TiSiC2 (R3m), neutral Ti vacancy, 28-atom cell | DFT (PBEsol) | average nearest-neighbor outward relaxation at the defect site 0.031 angstrom | maximum host-atom displacement Δr_max 0.205 angstrom
tetragonal Ge5 Si3 Sn2 (I-4m2), neutral Ge vacancy defect (site 1 of 3), supercell of 30 atoms | DFT (PBEsol) | average nearest-neighbor outward relaxation at the defect site -0.371 angstrom | maximum host-atom displacement Δr_max 0.419 angstrom
KI (Fm-3m), neutral K vacancy, 32-atom cell | DFT (PBEsol) | average nearest-neighbor outward relaxation at the defect site 0.066 angstrom | maximum host-atom displacement Δr_max 0.066 angstrom
orthorhombic Mo3 Te8 W1 (Imm2), neutral W antisite on the Mo site (site 1 of 2), supercell of 24 atoms | rev-vdW-DF2 | average nearest-neighbor outward relaxation at the defect site 0.003 angstrom | maximum host-atom displacement Δr_max 0.006 angstrom